Formula  Space group  System  Functional  E_strain [meV/atom]  Average in-plane stress (tensile positive) [GPa]
ordered Al0.625Ga0.375N  P-4, #81  biaxial ε_∥ = -3.6%, (100) plane  PBE+D4  26.06  -11.31